Simulation summary

SiCl$_{4}$ on alpha-cristobalite SiO$_{2}$(101) bearing 4.9 surface F per nm² (molecular adsorption, coverage 0.61 nm⁻²) was studied in ωB97M-V//r²SCAN+rVV10 (remark: not checked against measurements), where its adsorption energy, negative when adsorption is favourable equals -0.39 eV.
atomic H adsorbed on hydroxylated wurtzite ZnO(0001), with 5.6 bridging OH per nm² (θ = 0.92 nm⁻²) was studied in r²SCAN+rVV10 (remark: not checked against measurements; a self-trapped state could be lower; the gap nearly closes, so it's sensitive to the cell and method; the slab has an unscreened polarization field; a bond of the surface opens), where its adsorption energy, negative when adsorption is favourable equals -2.56 eV and its ΔE$_{ads}$ relative to ½ H$_{2}$(g) equals -0.22 eV.
Within ωB97M-V//r²SCAN+rVV10, butanal adsorbed on Si(100)-(2×1), with one Cl on each dimer atom (coverage 0.85 per nm², intact) (remark: not checked against measurements; at best metastable, as a reacted form is lower in r2SCAN+rVV10) is found to have an adsorption energy, negative when adsorption is favourable of -0.34 eV.
MoOCl$_{4}$/Ir(111), clean surface (molecular adsorption, coverage 0.98 nm⁻²) was studied in r²SCAN+rVV10 (remark: this method missed its lab check; partly dissociated, with a bond stretched by over 18%; at best metastable, as a reacted form is lower in r2SCAN+rVV10), where its adsorption energy, negative when adsorption is favourable equals -3.45 eV.